* Zr2ZnC (zirconium zinc carbide) (Cmcm, No. 63), (001) surface, 6.8 Å film: PBEsol work function 3.9 eV
* Hf2ZrTiN2 (hafnium zirconium titanium nitride) (Amm2, No. 38), (010) surface, 15.0 Å film: r2SCAN work function 3.6 eV
* InGa3AsSb3 (Cm), (010) surface, 13.8 Å film: HSE06 work function 4.3 eV
* Mg2AuSn intermetallic (P4/mmm, No. 123), (110) surface, 13.8 Å film: PBEsol work function 4.0 eV